Computed values

Compound & Space group & expt. & Functional & Enthalpy of formation [eV per atom] \\
\hline
Cs3Li2NpBr9 & P-3m1, No. 164 & - & r2SCAN+rVV10 & -1.9 \\
K3CeY2S6 & C2/m, No. 12 & - & r2SCAN+rVV10 & -2.2 \\
Ba5InSe6 & C2/m, No. 12 & - & r2SCAN+rVV10 & -2.0 \\
Ba6AgAu3 & P21/m, No. 11 & - & r²SCAN & -0.5 \\
V8C3N2 & C2/m, No. 12 & - & r²SCAN & -0.8 \\
CsRbPdS2 & Imm2, No. 44 & - & r2SCAN+rVV10 & -1.1 \\
YSi & P21/m, No. 11 & YSi (Cmcm): formation enthalpy = -135 kJ/mol (298 K) & r²SCAN & -0.9 \\
Co2NiPt8 & C2/m, No. 12 & - & r²SCAN & -0.1 \\
CaRhPdSn & F-43m, No. 216 & - & r²SCAN & -0.6 \\
Y6SnGe2Se3 & C2/m, No. 12 & - & r2SCAN+rVV10 & -1.6 \\
Na2Pb3NpS6 & C2/m & - & r2SCAN+rVV10 & -1.2 \\
Na3MnNp3S8 & R-3m & - & r²SCAN & -1.7 \\